Calculated properties

| Compound | Symmetry | Functional | Remark | Magnetic moment [μB/atom] |
|---|---|---|---|---|
| Ag<sub>4</sub>Li<sub>2</sub>O<sub>3</sub> | C2/m | DFT-r2SCAN | - | 0.0 |
| lead carbonate | R3m | r2SCAN+rVV10 | - | 0.0 |
| YCs<sub>3</sub>F<sub>6</sub> | I4/mmm | DFT-r2SCAN | - | 0.0 |
| TaMn<sub>2</sub>Si | Fm-3m | DFT-PBE | - | 0.2 |
| ScNi<sub>3</sub>Zn<sub>2</sub>O<sub>8</sub> | R-3m | DFT-r2SCAN | - | 0.2 |
| YSc2Si2 | P42/mnm | DFT-r2SCAN | the magnetic order is undecided | 0.1 |
| Pt5RhO8 | P-4m2 | DFT-PBEsol | the magnetic order is undecided | 0.0 |
| PtAg<sub>2</sub>I<sub>6</sub> | P-31m | r2SCAN+D4 | - | 0.0 |
| CdNa<sub>2</sub>Se<sub>2</sub> | P2/m | r2SCAN+rVV10 | - | 0.0 |
| V<sub>3</sub>Ge<sub>2</sub>Si<sub>4</sub> | I4/mmm | DFT-r2SCAN | - | 0.0 |
| PrMnCo4 | Cmmm | DFT-r2SCAN | 4f moments left out | 1.6 |
| Os<sub>2</sub>La<sub>2</sub>I | P6<sub>3</sub>/mmc | r2SCAN+rVV10 | - | 0.2 |
| Re<sub>3</sub>Mo<sub>3</sub>Si<sub>2</sub> | R32 | DFT-r2SCAN | - | 0.0 |
| K3LiGeO4 | C2 | DFT-PBE | - | 0.0 |
| Na2MnGeO4 | Pc | r2SCAN+rVV10 | - | 0.0 |
| YCr2NbS6 | R-3 | r2SCAN+rVV10 | - | 0.8 |